Calculated properties

[MS2] Na2BiH (I4mm, no. 107): calculated minimum direct band gap = 0.696 eV
[HSE] NaRhS2 (P-3m1, no. 164), uniaxial ε_[11-20] = +2%, ε⊥ = 0: calculated minimum direct band gap = 2.236 eV